Calculated properties

C14H8AgN3O3 [P-1] by r²SCAN + spin-orbit coupling => spin splitting of the valence band 0.00 meV, α (VB spin splitting) 0.00 eV Å, conduction-electron spin splitting 0.00 meV, conduction-band spin-splitting coefficient α 0.00 eV Å